{"compound": "Si (elemental silicon)", "system": "Fe-Al pair (Fe(i)–Al(Si)), charge 0, spin 3/2, about Cs symmetry, nucleus: Si with 4 Si at 2.35 to 2.39 Å and 1 Fe at 2.80 Å, 2.8 Å from the atom with the most spin", "method": "DFT-HSE06", "remark": "the isotropic part lacks core polarization", "principal ²⁹Si hyperfine value (smallest in size) [MHz]": -4.24, "principal ²⁹Si hyperfine value (middle in size) [MHz]": -5.69, "principal ²⁹Si hyperfine value (largest in size) [MHz]": -6.62}